Calculated properties

When a free-standing rutile (P42/mnm) GeO2(110) slab with 6 cation layers (2×1 cell, bare, doped with 2 Al for Ge and 1 O vacancy per 36 Å² cell, dopants in the middle layers) is calculated with r2SCAN+rVV10 (remark: not checked against measurements), the mean effective coordination number of Al is 4.9, the mean bond length of Al is 1.823 Å, the mean Bader charge of Al is 2.51 e, the shortest distance from Al to Al is 2.57 Å, the shortest distance from Al to O vacancy is 2.12 Å and the mean change in the bond vectors far from the dopants is 0.02 Å.

When a free-standing HfO2 slab (parent phase: monoclinic P21/c, orientation: (111), cation layers: 6) (bare, doped with 2 Al for Hf and 1 O vacancy per 49 Å² cell, dopants in the outermost cation layer) is calculated with r2SCAN+rVV10 (remark: not checked against measurements), the mean effective coordination number of Al is 3.95, the mean bond length of Al is 1.792 Å, the mean Bader charge of Al is 2.48 e, the shortest distance from Al to Al is 3.37 Å, the shortest distance from Al to O vacancy is 2.43 Å and the mean change in the bond vectors far from the dopants is 0.01 Å.